At the r2SCAN+rVV10//rev-vdW-DF2 level, the molybdenum (321) surface with adsorbed CH3C (1.11 nm² surface supercell) shows an adsorbate formation energy averaged over the layer, 9.9 nm⁻², with chemical potentials set by CH4(g) and H2(g) of 1.47 eV and an adsorbate formation energy averaged over the layer, 10.8 nm⁻², with chemical potentials set by CH4(g) and H2(g) of 1.63 eV.
According to RPBE//rev-vdW-DF2, Cl adlayer on the Ru(0001) surface (1.02 nm² surface supercell) (remark: a forced packing, past saturation) has an average formation energy per adsorbate at a coverage of 12.8 nm⁻², relative to gas-phase Cl2 of -0.84 eV.